Calculated properties

HSE06+D3 predicts that monoclinic CH₄ (C2/c) (under 6 GPa pressure) has a lattice parameter a of 6.388 Å, a length of lattice vector b of 3.386 Å, a lattice parameter c of 6.394 Å, a density of 0.895 g/cm3, a mean nearest-neighbour (NN) spacing of 1.082 Å and a shortest H–X distance (X in the first shell) of 1.081 Å.